First-principles data

SOGGA predicts that Pt2Au2Cu3 [P-1] has a density of states within about 0.4 eV of the Fermi level of 0.460 states/eV per atom. vdW-DF-C09 gives HCuOF [No. 14] (remark: doubtful) a theoretical widest gap near the Fermi level of 2.304 eV. SevenNet-0 (machine-learned potential) predicts that Nb2Sr2O7 [No. 12] has a formation energy of -2.9 eV/atom. r²SCAN+D3(BJ) gives the point defect Vac_Se^0 (site 3 of 4) in VMoS2Se2 [No. 6] (24-atom cell) a mean outward shift of the defect site's first shell of neighbours of 0.230 Å and a largest shift of a host atom of 0.599 Å. r2SCAN meta-GGA gives PtV(110) [No. 123] (17.0 Å film) a surface energy of 2.8 J/m2. HSE06 hybrid DFT predicts that a (0001)-cut slab of Au2PdMg4 (about 15 Å thick (on the ordered crystal's own axes), with Ag for the outermost Mg) has a density of states within about 0.2 eV of the Fermi level of 0.301 states/eV per atom. HSE06 hybrid DFT predicts that Pd2ZrBaSb2(11-20) [No. 164] (9.1 Å film) has a theoretical band gap of 0.2 eV. vdW-DF2 gives MnCu2SiSe4 [No. 121] a largest spin moment on one atom of 4.134 μB.